Simulation summary

According to vdW-DF3-opt2, a (100) slab of CaZn3Ge2 (C2/m) (slab thickness = 7.2 Å) has a computed band gap of 0.00 eV.